Simulation summary

Compound, Space group, Case, Theory, Average electron effective mass [m_e]
BN, Fmm2, at 2 GPa, rev-vdW-DF2, 0.46